First-principles data

Compound; System; Functional; Remark; Homogeneous-switching coercive field from the path's steepest slope, forward [MV/cm]; Intrinsic coercive field for backward switching, from the steepest slope of the energy path [MV/cm]
ZrO2 in space group Pca2₁ (No. 29); (101) film, 0% biaxial strain, homogeneous switching via the tetragonal phase; r2SCAN; "the same calculation in r2SCAN+rVV10 missed its lab check; real films switch at far lower fields"; 11.1; 10.8